Crystal, Symmetry, System, Method, VBM depth below vacuum [eV], experiment
PbCa₂I₆, P3̄1m, "atomically thin sheet, 2 monolayers", HISS+SOC, 7.12, -
CdO, -, "(110) film, about 11 Å thick, with Mg for the outermost Cd", DFT-LDA, 5.06, -
AlLiRb₂H₆(110) surface, Fm3̄m, 5.6 Å thick, r²SCAN+D4+SOC, 4.22, -
Ta3AsP2, P-6m2, "(11-20) surface, 6.6 Å film", HISS, 4.58, -
Fr₂PoCl₄Br₂(101) surface, I4/mmm, 12.4 Å thick, GGA-PBEsol, 6.37, -
AmI₂(001) surface, P2₁/c, 7.6 Å thick, r²SCAN+SOC, 4.05, -
LuLaO₃(112̄0) surface, P3m1, 7.5 Å thick, DFT-LDA, 4.49, -
GaTe, R3̄m, "atomically thin sheet, 1L", GAM, 5.14, GaTe (C2/m): ionisation energy = 4.95 eV